amorphous gallium-zinc oxide (1:1 Ga:Zn), Ga atom (bonded to 5 O; 3.37 Å from the defect) at interstitial H (charge +1; as a hydroxyl; nearest metals Zn at 2.5 Å, Ga at 2.5 Å, Zn at 2.5 Å, Zn at 2.6 Å and Ga at 2.8 Å)
functional: HSE06 on r2SCAN geometries
remark: such values missed their lab check; a learned potential made the glass; includes a lasting rearrangement of the glass
⁷¹Ga C_Q: 11.2 MHz

amorphous gallium-zinc oxide (1:2 Ga:Zn), Ga atom (with a share of the trapped electrons; neighbours O at 1.89, 2.01 and 2.04 Å; nearest metal Zn at 2.61 Å; 1.65 Å from the defect) at an O vacancy holding one H (charge -1; as H on metal; the missing O was bonded to 1 Ga and 3 Zn; nearest metals Ga at 1.7 Å, Zn at 1.9 Å, Zn at 2.1 Å, Zn at 2.3 Å and Ga at 3.5 Å)
functional: r²SCAN
remark: such values missed their lab check; a learned potential made the glass; metals trap two of the electrons, and in HSE06 such forms are almost never as stable as charge +1
⁷¹Ga C_Q: -27.1 MHz
electric-field-gradient (EFG) asymmetry η: 0.70

Ga2O3 in the amorphous phase, Ga atom (neighbours O at 1.85, 1.85 and 1.95 Å; H at 1.59 Å; nearest metal Ga at 3.09 Å; 1.59 Å from the defect) at an O vacancy holding two H (charge 0; as two H on metals; the missing O was bonded to 3 Ga; nearest metals Ga at 1.9 Å, Ga at 2.2 Å, Ga at 2.6 Å, Ga at 2.7 Å and Ga at 2.9 Å)
functional: HSE06 on r2SCAN geometries
remark: such values missed their lab check; a learned potential made the glass
⁷¹Ga C_Q: -27.4 MHz
electric-field-gradient (EFG) asymmetry η: 0.78

amorphous In-Ga-Zn-O (In:Ga:Zn = 1:2:1), Ga atom (bonded to 5 O at 1.87 to 2.05 Å), defect-free, quenched sample 7
functional: HSE06 on r2SCAN geometries
remark: such values missed their lab check; a learned potential made the glass
⁷¹Ga C_Q: 9.4 MHz